Computed values

crystal & symmetry & functional & theoretical bandgap energy [eV] \\
\hline
monoclinic ZrSn$_2$Br$_8$ & C2/m & r2SCAN+rVV10 & 2.27 \\